DFT results

At the PBEsol level, Ca-doped SrZrO$_{3}$ perovskite (6 Ca replacing Sr per 8 f.u.) (one quasi-random cell, stress-free) (remark: not checked against measurements) shows a total energy relative to the perovskite end members (0.25 SrZrO$_{3}$ + 0.75 CaZrO$_{3}$) of 32.7 meV per formula unit.